AlB2-type ScB2 (P6/mmm), -0.8% biaxial strain in the (0001) plane
functional: DFT (PBEsol)
lattice constant a: 3.103 Å
lattice constant c: 3.499 Å
density: 3.788 g/cm³
mean distance to the nearest neighbour: 2.029 Å
shortest distance from Sc to its first shell of neighbours: 2.504 Å
longest distance from Sc to its first shell of neighbours: 2.504 Å
measured: unstrained ScB2 (AlB2 type, P6/mmm): a = 3.146, c = 3.517 Å, density = 3.665 g/cm³ (calculated from lattice constants, X-ray)

Zn₂Hg₃S₄Te (R3m, #160), at the lattice parameters of Cd₃Zn₂S₄Te
functional: HISS
calculated band gap: 0.87 eV